{"formula": "VCoNi2Si5", "sg": "Imm2", "case": "(100) surface, 7.6 Å film", "xc": "r2SCAN meta-GGA", "density of states within about 0.2 eV of the Fermi level [states/eV per atom]": 0.347}
{"formula": "SrCu2O3", "sg": "Cmmm", "case": "Ca substituting for Cu, 1 in 12", "xc": "r2SCAN+rVV10", "substitution energy [eV]": -3.8}
{"formula": "Zr4Ni7Ge6", "sg": "#229", "xc": "optB86b-vdW", "density of states within about 0.4 eV of the Fermi level [states/eV per atom]": 0.771}
{"formula": "RbNbCl6", "sg": "#166", "case": "(11-20) surface plane, d_slab = 14.4 Å", "xc": "HSE06 hybrid DFT", "surface energy [J/m2]": 0.0}
{"formula": "Ti5B6", "sg": "#65", "case": "W substitutional on Ti (WTi) (site 3 of 3), 1 in every 20 substituted", "xc": "GGA-PBEsol", "remark": "doubtful: the average over energy may be far from the value at the Fermi level itself, and can even change the other way", "density of states within about 0.4 eV of the Fermi level [states/eV per atom]": 0.434}
{"formula": "Ta5MoMn2Ga4C4", "sg": "#156", "case": "middle pair", "xc": "GGA-PBEsol", "remark": "doubtful: the reference from which the result counts may be unsound", "interaction energy of the pair (negative for attraction) [eV]": -0.009}
{"formula": "Zr3Nb2N5", "sg": "C2/m", "case": "(100) surface, 13.8 Å film", "xc": "r2SCAN meta-GGA", "mean distance to the nearest neighbour [Å]": 2.160, "distance between the film's outermost nuclei [Å]": 12.59, "shortest distance between two atoms [Å]": 2.016}
{"formula": "Mg3TiRh4", "sg": "#166", "xc": "PET-MAD-S 1.6 (machine-learned potential)", "volume [Å³/atom]": 15}
{"formula": "Pt2AgGa2", "sg": "#127", "case": "(100) surface plane, d_slab = 3.7 Å", "xc": "optB88-vdW", "remark": "doubtful: it includes the strain energy of another functional's geometry", "surface energy [J/m2]": 1.4}
{"formula": "zinc metasilicate", "sg": "#30", "case": "(010) surface plane, d_slab = 10.8 Å", "xc": "GW (G0W0 from PBEsol)", "theoretical smallest direct gap [eV]": 5.346}
{"formula": "HfPt4Se10", "sg": "#164", "xc": "HSE06+D3(BJ)", "density of states within about 0.4 eV of the Fermi level [states/eV per atom]": 0.084}
{"formula": "Mg2HgZn3S6", "sg": "Cm", "xc": "GGA-PBEsol", "theoretical widest gap near the Fermi level [eV]": 1.650, "theoretical gap between filled and empty levels [eV]": 1.650}